First-principles data

Compound	System	Method	Remark	Result
interstitially incorporated O at the boundary between C49-TiSi₂(021) and the Si(110) substrate	1.19×10¹⁴/cm²	r2SCAN meta-GGA	another sort of site lies lower; the contact is strongly strained; an idealized interface; this method failed its lab check	energy of an interstitial in bulk Si relative to the main interface site 1.63 eV; ΔE (interface interstitial minus main interface site) 0.00 eV; E(X_Si, bulk C49-TiSi₂) − E(main interface site) 3.30 eV; E(interstitial, C49-TiSi₂ interior) − E(main interface site) 3.41 eV
HfO₂(100) (Pca2₁)/Mo(100) (Im3̄m)	-	r²SCAN+rVV10	this method missed its lab check	static dielectric constant κ of the film's parent bulk crystal perpendicular to the interface 18.5; optical dielectric constant of the film's bulk crystal along the film normal 4.67
crystalline Cr/a-ZrO₂	-	r2SCAN meta-GGA	a learned potential made the glass	work function of the metal surface exposed by separating the interface 4.795 eV; W_sep (unrelaxed) 3.365 J/m^2
BaNb₄O₆(001) (P4/mmm)/KBr(100) (Fm3̄m)	-	r²SCAN+rVV10 with HSE06 band edges	this method failed a lab check: a barrier's change between two metals on one substrate	n-type Schottky barrier height 1.86 eV; p-type Schottky barrier height 3.65 eV
β-Ga₂O₃(001)/Mo₂C interface	-	r²SCAN with HSE06 band edges	this method failed its lab check	n-type Schottky barrier height -0.02 eV; p-type Schottky barrier height 4.21 eV
GeO₂(100) (rutile type)–Rh(001) interface	-	r²SCAN+rVV10 with HSE06 band edges	-	n-type Schottky barrier height 0.81 eV
Au(001) on Ta2O5(100) (B-type pentoxide structure)	-	r²SCAN+rVV10	-	interface distance d_int 2.40 Å
In0.8125Ga0.1875As0.0625P0.9375/In0.125Al0.875As on GaP0.5Sb0.5(001)	-	HSE06 + spin-orbit coupling	-	electron barrier from In₀.₈₁₂₅Ga₀.₁₈₇₅As₀.₀₆₂₅P₀.₉₃₇₅ into In₀.₁₂₅Al₀.₈₇₅As 0.369 eV; hole barrier from In₀.₈₁₂₅Ga₀.₁₈₇₅As₀.₀₆₂₅P₀.₉₃₇₅ into In₀.₁₂₅Al₀.₈₇₅As 0.030 eV; calculated band gap of In₀.₈₁₂₅Ga₀.₁₈₇₅As₀.₀₆₂₅P₀.₉₃₇₅ 1.467 eV; calculated band gap of In₀.₁₂₅Al₀.₈₇₅As 1.866 eV
interface of In₀.₅Ga₀.₅As with GaAs₀.₄₃₇₅Sb₀.₅₆₂₅ on a (001) InP substrate	-	HSE06 + spin-orbit coupling	-	electron barrier from In₀.₅Ga₀.₅As into GaAs₀.₄₃₇₅Sb₀.₅₆₂₅ 0.470 eV; hole barrier from In₀.₅Ga₀.₅As into GaAs₀.₄₃₇₅Sb₀.₅₆₂₅ -0.429 eV; calculated band gap of In₀.₅Ga₀.₅As 0.652 eV; calculated band gap of GaAs₀.₄₃₇₅Sb₀.₅₆₂₅ 0.693 eV
NiSb₂(010) (Pnnm)/Cu₂ZnSnS₄(001) (I4̄)	-	r²SCAN+rVV10 with HSE06 band edges	this method failed a lab check: a barrier's change between two metals on one substrate	n-type Schottky barrier height 0.69 eV; p-type Schottky barrier height 0.64 eV
Si(110)/Mo₂N interface	-	r2SCAN meta-GGA	-	energy per unit interface area 1.35 J/m^2
HfS₂/Cu₂WS₄ bilayer	-	r²SCAN+rVV10 with HSE06 band edges	this method failed a lab check: barrier for holes	hole barrier from Cu₂WS₄ into HfS₂ 0.503 eV